Simulation summary

[r2SCAN meta-GGA] Rb2NaMg2H7 (I4/mmm): energy separation between the two highest valence bands = 0.16 eV
[r2SCAN meta-GGA] AlVMn2 (Fm-3m): logarithmic volume derivative of the magnetic moment = 1.00, bulk modulus = 106 GPa